Compound, Symmetry, System, Functional, Remark, Result, observed
Cu2ZnSnS4, I-4, "Rh substituting for Sn, 1 in 4", hybrid DFT (HSE06), doubtful, total spin moment per cell 1 μ_B; maximum atom-resolved spin moment 0.754 μ_B, -
K5 Li1 Sb2, "R-3m, #166", -, OFR2, doubtful, directionally averaged hole effective mass (harmonic mean) 1.187 m_e, -
C35 Si34 Zn1, "R3, #146", -, DFT (r2SCAN), -, cell parameter a 8.154 Å; c lattice constant 37.94 Å, -
Ba3 Ni2 O6, "I4/mmm, #139", -, PBEsol+SOC, -, magnetic moment 0.16 Bohr magnetons per atom, -
K1 Nb1 O3, "Amm2, #38", -, hybrid DFT (HSE06), -, calculated max. energy gap near EF 3.418 eV; calculated occupied-unoccupied gap 3.418 eV, -
As1 In1 Pd3, "P1, #1", "neutral Pd-site vacancy (site 6 of 6), supercell size: 30 atoms", hybrid DFT (HSE06), -, density of electronic states g(E) within roughly 0.4 eV on either side of the Fermi level 0.314 states/eV per atom, -
As2 Hf1 Mn1, "P-3m1, #164", "Si substituting for As (next to 3 Hf and 3 Mn), 1-in-16 replacement", PET-OMat-S (machine-learned potential), -, substitution energy 0.72 eV, -
Co4 Nb1 Ti1, "C2/m, #12", -, DFT-PBEsol, -, cell parameter a 8.087 Å; lattice parameter b 4.669 Å; c lattice constant 8.084 Å, -
Ca1 Cd1 Cs2 I6, -, "film, in (10-10) orientation,, ca. 7 Å thick, outermost iodine exchanged for bromine", hybrid DFT (HSE06), -, valence band maximum below the vacuum level 6.06 eV, -
CoGa2, Fddd, "(010) surface, 8.7 Å film", optPBE-vdW, doubtful: it includes the strain energy of another functional's geometry, surface energy 1.22 J/m², -
Al4 C1 O4, "Cmc2_1, #36", "Nb substituting for Al (site 3 of 3), 4.17% Nb doping", DFT-PBEsol, -, total spin moment per cell 2 μ_B, -
Ge1 Mn2 Si1 Sr1, "Cmcm, #63", -, hybrid DFT (HSE06), -, V/N 20.9 Å^3/atom, -
Ga2AlP2Sb, Imm2, "(010) surface, 12.0 Å film", hybrid DFT (HSE06), -, calculated VBM–CBM gap 0.93 eV, -
CoNi, Pnma, "(100) surface, 8.5 Å film", r2SCAN+rVV10, -, magnetic moment 1.32 Bohr magnetons per atom, -
F3 I1 O1, "P2_12_12_1, #19", "Sn substituting for I, 25% Sn doping", rVV10, -, total spin moment per cell 1 μ_B; maximum atom-resolved spin moment 0.195 μ_B, -
Ca4Al6O13, I-43m, "S substituting for O (3-fold site), 3.85% S", MGGAC, -, calculated max. energy gap near EF 4.420 eV; calculated occupied-unoccupied gap 4.420 eV, -
C2 Ga1 Mg1 V4, "P-6m2, #187", "neutral antisite Ga on the Mg sublattice, 32-atom supercell, elemental reference states", hybrid DFT (HSE06), doubtful: it includes the strain energy of another functional's geometry, formation energy -1.26 eV, -
hexagonal GeO2, -, "Pd substituting for Ge, 1-in-9 replacement", r2SCAN+rVV10, -, calculated max. energy gap near EF 0.999 eV; calculated occupied-unoccupied gap 0.999 eV, "undoped GeO2 (hexagonal, quartz type, P3121): band gap = 6.6 eV"
Al1 Ca2 Ge1 P1, "P-1, #2", "Si substituting for Al, 1-in-6 replacement", PET-MAD-S 1.6 (machine-learned potential), -, substitution energy 0.88 eV, -
RuIr3O8, Immm, "neutral Ru-on-Ir antisite (site 2 of 2), 24-atom cell", DFT (r2SCAN), -, density of electronic states g(E) within roughly 0.4 eV on either side of the Fermi level 0.467 states/eV per atom, -
B3 C1 V3, "Cmcm, #63", "(001) surface plane, slab thickness = 5.9 Å", DFT (r2SCAN), -, density of electronic states g(E) within roughly 0.2 eV on either side of the Fermi level 0.489 states/eV per atom, -
YScSb2, R-3m, "Ge substituting for Sb, 1 in 14", hybrid DFT (HSE06), -, density of electronic states g(E) within roughly 0.4 eV on either side of the Fermi level 0.137 states/eV per atom, -
Al1 Co3 Zr2, "P6_3/mmc, #194", -, HSE03, -, density of electronic states g(E) within roughly 0.4 eV on either side of the Fermi level 0.627 states/eV per atom, -
Mn1 Ni1 Zn6, "P4/mmm, #123", "neutral Zn-site vacancy (site 1 of 2), 32-atom supercell, elemental reference states", DFT-PBEsol, -, formation energy 1.19 eV, -
Al1 In2 N1 P2, "Imm2, #44", "(100) surface plane, slab thickness = 9.4 Å", DFT (r2SCAN), -, surface energy 0.56 J/m², -
La9In3C2, P-3m1, -, OFR2, -, density of electronic states g(E) within roughly 0.4 eV on either side of the Fermi level 0.835 states/eV per atom, -
Mo2 S3 Te1, "Pmc2_1, #26", "two-dimensional (2D) nanosheet, N = 2 layers", sX-LDA, -, "calculated direct gap Eg,dir 0.782 eV", -
Sn2Ge4SeTe5, P3m1, "Sb substituting for Sn (3-fold site), 1 in 6", WC, doubtful: it includes the strain energy of another functional's geometry, substitution energy 1.06 eV, -
Au4 In3 Sb1 Sn2, "P3m1, #156", -, DFT (r2SCAN), -, density of electronic states g(E) within roughly 0.4 eV on either side of the Fermi level 0.363 states/eV per atom, -
Ca2 Ir1 O6 Ru1, "C2/m, #12", -, DFT (r2SCAN), "doubtful: the run may have ended in a false, metastable or unconverged electronic or spin state", heat of formation -1.99 eV/atom, -
Cs2 H6 Si1, "Fm-3m, #225", "neutral H self-interstitial, 36-atom supercell, elemental reference states", r2SCAN+D4, doubtful: it includes the strain energy of another functional's geometry, formation energy 1.20 eV, -
Pd8Au, I4/mmm, -, DFT-PBEsol, -, density of electronic states g(E) within roughly 0.2 eV on either side of the Fermi level 1.981 states/eV per atom, -